Calculated properties

formula, space group, case, functional, remark, result
Y4Mg3Ru2(100) slab, "P2/m, monoclinic", "outermost layer Y, subsurface Mg", DFT-r2SCAN, -, vacuum work function 2.64 eV
YMg5Rh(010) slab, "Cmcm, orthorhombic", "outermost layer 2 Mg, subsurface Y and, on the other side, outermost layer 2 Mg, subsurface 2 Mg and Y", DFT-r2SCAN, -, surface energy averaged over both terminations 0.94 J m-2; mean tensile surface stress averaged over in-plane directions 0.9 N/m
Ni2SbTe2(0001) slab, "P63/mmc, hexagonal", "outermost layer Te, subsurface Ni", r2SCAN+rVV10, -, cleavage energy 31.1 meV/Å²; directionally averaged tensile surface stress 0.8 N/m
KHgSbS3, C2/c, "(001) surface, ending in K over Sb, from the bulk band edges", DFT-HSE06, -, electron affinity (EA) 2.25 eV
α-quartz SiO2, P3221, Cd on Si's site, DFT-HSE06, -, "E_ZPL (electron capture, initial charge -1) 4.54 eV; Franck–Condon shift for electron capture at charge -1 0.88 eV; average phonon energy for electron capture in charge state -1 100 meV; classical ΔEb for nonradiative electron capture at charge -1 3.80 eV; luminescence band maximum for radiative capture of an electron by the defect with charge -1 3.66 eV; full width at half maximum of the emission band at 300 K for electron capture at charge -1 0.71 eV"
scheelite-type hafnium germanate(110) slab, -, "outermost layer O, subsurface O and HfGe, from the bulk band edges", DFT-HSE06, -, electron affinity (EA) 2.51 eV
Sr2RhF7(001) slab, "P21/c, monoclinic", "outermost layer Sr, subsurface F, F and F, from the bulk band edges", DFT-HSE06, -, electron affinity (EA) 2.11 eV
Zn2MnTe3(010) slab, "Cc, monoclinic", "outermost layer ZnMnTe2, subsurface ZnMnTe2, from the bulk band edges", r2SCAN+rVV10, -, electron affinity (EA) 3.64 eV
Ba3SiO(011) slab, "Imma, orthorhombic", "outermost layer half a plane of Ba, subsurface Si", r2SCAN+rVV10, -, vacuum work function 2.69 eV
BaCu9Ge4(101) slab, "I4/mcm, tetragonal", "outermost layer half a plane of Ba, subsurface Cu2Ge", DFT-r2SCAN, -, vacuum work function 3.75 eV
LaTa3O9, "Pnma, orthorhombic", "Mg replacing La, at the chemical potential limit most favorable to the defect", r2SCAN with HSE06 band edges, further charges may be stable, formation energy in the +1 charge state with the Fermi level at the valence band maximum 2.38 eV; formation energy in the -1 charge state with the Fermi level at the valence band maximum 3.71 eV
TiVO4(110) slab, "C2/m, monoclinic", "outermost layer O, subsurface O and V, from the bulk band edges", r2SCAN+U, -, ionization energy 5.94 eV
SrCa3Mg8, R3m, "(0001) surface, ending in half a plane of Sr over 3 Mg and, on the other side, ending in half a plane of Sr over Mg", DFT-r2SCAN, -, surface energy averaged over both terminations 0.73 J m-2; mean tensile surface stress averaged over in-plane directions 0.5 N/m
SrCa2O3(10-11) slab, "P-3m1, trigonal", "outermost layer half a plane of Sr, subsurface O", DFT-r2SCAN, -, surface formation energy 1.03 J m-2
AgHg2AlS4(101) slab, "I-42m, tetragonal", "outermost layer half a plane of Ag, subsurface S", DFT-r2SCAN, -, directionally averaged tensile surface stress -0.3 N/m
La6SnO12(20-1) slab, "P-1, triclinic", "outermost layer O, subsurface 3 O", DFT-r2SCAN, -, vacuum work function 5.28 eV